amorphous-phase InGaZnO$_4$, In atom (bonded to 5 O at 2.06 to 2.17 Å), defect-free, quenched sample 4; r2SCAN with semicore states (remark: such values missed their lab check, which had only other elements; a learned potential made the glass); quadrupole coupling constant C_Q of ¹¹⁵In: -150 MHz